Calculated properties

HSE predicts that pyrochlore cadmium pyrotantalate has a calculated electronic band gap of 3.65 eV. In experiments on Cd2Ta2O7 (Fd-3m), the band gap is 3.35 eV.
HSE gives O9YZr4 [P1] a calculated electronic band gap of 0.96 eV.
HSE predicts that Ca3GdTe4 [Pmmm] has a calculated electronic band gap of 0.00 eV.
r²SCAN0 predicts that Al2K2O7Sb2 [P-3m1] has a calculated electronic band gap of 5.48 eV.
HSE predicts that mercury(II) molybdate (HgMoO4) [C2/c] has a calculated electronic band gap of 3.44 eV.
an optimally tuned hybrid with spin-orbit coupling predicts that InO8P2Y [I-4m2] has a calculated electronic band gap of 6.81 eV.
HSE06+D3 gives BaPdS2 [Cmcm] a calculated electronic band gap of 1.12 eV.
HSE gives Ba2Sc2O5 [Pbam] a calculated electronic band gap of 4.17 eV.